First-principles data

Within r2SCAN + spin-orbit coupling, electrons in α-MoO3 (space group Pnma) is found to have a (S²σ/τ)_max at T = 300 K of 14 ×10¹⁰ W/(m K² s), a (S²σ/τ)_max at T = 600 K of 32 ×10¹⁰ W/(m K² s) and a (S²σ/τ)_max at T = 900 K of 50 ×10¹⁰ W/(m K² s). rhombohedral WLa6O12 (space group #148) (T/K = 600) was studied in r²SCAN, where its median phonon mean free path for heat conduction equals 14 nm, its median group velocity vg of the heat carriers equals 2.6 km s⁻¹ and its κ-weighted median phonon relaxation time equals 5.2 ps.